First-principles data

Mn$_{3}$Fe$_{4}$P (Im$\bar{3}$m, No. 229) was studied in r2SCAN, where its magnetic moment equals 2.0 μB per atom.

YMg$_{5}$Pt$_{6}$Sn$_{3}$ (P31m, No. 157) was studied in PBE, where its magnetic moment equals 0.0 μB per atom.

LiCrO$_{3}$ (Pnma, No. 62) was studied in r²SCAN+U, where its magnetic moment equals 0.2 μB per atom.

CsNbCl$_{6}$ (cesium hexachloroniobate(V)) (F$\bar{4}$3m, No. 216) was studied in PBE, where its magnetic moment equals 0.0 μB per atom.

Within r²SCAN+rVV10, NaAgBi2Te4 (Imma) is found to have a magnetic moment of 0.0 μB per atom.

Ba$_{5}$Zn$_{5}$Tl (P$\bar{6}$m2, No. 187) was studied in r2SCAN, where its magnetic moment equals 0.0 μB per atom.

Within r2SCAN, Ca$_{2}$Au$_{3}$Zn$_{14}$ (R3m, No. 160) is found to have a magnetic moment of 0.0 μB per atom.

Within r²SCAN+rVV10, tetragonal scheelite bismuth vanadate (I4$_{1}$/a, No. 88) is found to have a magnetic moment of 0.0 μB per atom.

Within r2SCAN, GdY$_{2}$As$_{2}$ (R$\bar{3}$m, No. 166) is found to have a magnetic moment of 0.0 μB per atom.

Within PBE, Zr$_{3}$W (Pm$\bar{3}$n, No. 223) is found to have a magnetic moment of 0.0 μB per atom.

Li$_{3}$Al (Fm$\bar{3}$m, No. 225) was studied in PBE, where its magnetic moment equals 0.0 μB per atom.

Within r2SCAN, Ca2PaSi6 (P-3m1) is found to have a magnetic moment of 0.0 μB per atom.

Within r2SCAN, CaGdRu$_{2}$O$_{6}$ (Pmn2$_{1}$, No. 31) is found to have a magnetic moment of 0.4 μB per atom.

Within r2SCAN, VMnSi$_{4}$ (Cmmm, No. 65) is found to have a magnetic moment of 0.0 μB per atom.

NbCaSr2N3 (Cmcm, No. 63) was studied in r2SCAN, where its magnetic moment equals 0.0 μB per atom.

NaPbLuF$_{6}$ (P3, No. 143) was studied in PBE0, where its magnetic moment equals 0.0 μB per atom.

Within r²SCAN+rVV10, Mg2RhH5 (I4mm) is found to have a magnetic moment of 0.0 μB per atom.

NaO2 (Pnnm) was studied in PBE, where its magnetic moment equals 0.3 μB per atom.

LiNi2N (P4/mmm) was studied in r2SCAN (remark: the magnetic order is undecided), where its magnetic moment equals 0.3 μB per atom.

TlIr2Te2Cl3 (Cmcm) was studied in r²SCAN+rVV10, where its magnetic moment equals 0.0 μB per atom.

Within r2SCAN, aluminum phosphate-20 is found to have a magnetic moment of 0.0 μB per atom.

RbIrF$_{8}$ (C2, No. 5) was studied in r2SCAN, where its magnetic moment equals 0.0 μB per atom.

Cr$_{3}$ReB$_{2}$ (Pma2, No. 28) was studied in r2SCAN, where its magnetic moment equals 0.2 μB per atom.

CoVO4 (Cmcm) was studied in r2SCAN, where its magnetic moment equals 0.0 μB per atom.

Within r²SCAN+rVV10, Tl$_{2}$Cu$_{2}$HfSe$_{4}$ (P4$_{2}$/mcm, No. 132) is found to have a magnetic moment of 0.0 μB per atom.

BaWO$_{4}$ (barium tungstate) (P4/nbm, No. 125) was studied in PBEsol, where its magnetic moment equals 0.0 μB per atom.

Within PBE, Mn$_{2}$PdSn (F$\bar{4}$3m, No. 216) is found to have a magnetic moment of 0.1 μB per atom.

O'3-sodium manganese dioxide was studied in PBE, where its magnetic moment equals 0.0 μB per atom.

Within r²SCAN+D4, Au$_{3}$AsSe (R3m, No. 160) is found to have a magnetic moment of 0.0 μB per atom.

BaCaSi (Pnma, No. 62) was studied in r2SCAN, where its magnetic moment equals 0.0 μB per atom.

AgMnRuBr$_{6}$ (P312, No. 149) was studied in r²SCAN+U+rVV10, where its magnetic moment equals 0.0 μB per atom.

FeCo$_{2}$Al$_{3}$ (P4/mmm, No. 123) was studied in r2SCAN, where its magnetic moment equals 0.0 μB per atom.